DFT results

crystal, space group, functional, result
SrPt2Ge2, I4/mmm, GGA-PBE, ρ_calc 10.01 g/cm3; signed distance to the hull of all other phases (positive above) 53 meV/atom; energy of cohesion 4.77 eV/atom; DOS at EF 0.53 per eV per atom
antiperovskite Ca3PbO, -, r²SCAN, ρ_calc 5.04 g/cm3; signed distance to the hull of all other phases (positive above) -47 meV/atom; energy of cohesion 4.15 eV/atom
Li2PdSn, F-43m, r²SCAN, ρ_calc 6.24 g/cm3; signed distance to the hull of all other phases (positive above) -28 meV/atom; energy of cohesion 3.22 eV/atom; DOS at EF 0.33 per eV per atom
TiCuAuZn, F-43m, r²SCAN, ρ_calc 10.54 g/cm3; signed distance to the hull of all other phases (positive above) 27 meV/atom; energy of cohesion 3.65 eV/atom; DOS at EF 0.43 per eV per atom
SrBi2Sb2O9, I4/mmm, r²SCAN, ρ_calc 7.96 g/cm3; signed distance to the hull of all other phases (positive above) 57 meV/atom; energy of cohesion 4.39 eV/atom
K2NbVO6 (potassium niobium vanadium oxide), Pm, r²SCAN, ρ_calc 4.23 g/cm3; energy of cohesion 5.59 eV/atom
TiTa2S6 (titanium tantalum sulfide), P-31m, r²SCAN, ρ_calc 5.44 g/cm3; signed distance to the hull of all other phases (positive above) 6 meV/atom; energy of cohesion 5.55 eV/atom; DOS at EF 0.43 per eV per atom
Ra5Ac, Cmmm, r²SCAN, ρ_calc 5.73 g/cm3; signed distance to the hull of all other phases (positive above) 77 meV/atom; energy of cohesion 1.73 eV/atom; DOS at EF 0.80 per eV per atom
CsCuZrTe3 (cesium copper zirconium telluride), Cmcm, r²SCAN+rVV10, ρ_calc 5.82 g/cm3; energy of cohesion 4.04 eV/atom; DOS at EF 0.055 per eV per atom
Ir3Pb7 intermetallic, Im-3m, r²SCAN, ρ_calc 14.07 g/cm3; energy of cohesion 4.03 eV/atom; DOS at EF 0.475 per eV per atom
Mg2OsH6 (magnesium osmium hydride), Fm-3m, r²SCAN, ρ_calc 5.55 g/cm3; signed distance to the hull of all other phases (positive above) -122 meV/atom; energy of cohesion 3.24 eV/atom
CsRbAuF, Cmcm, r²SCAN+rVV10, ρ_calc 5.68 g/cm3; energy of cohesion 3.14 eV/atom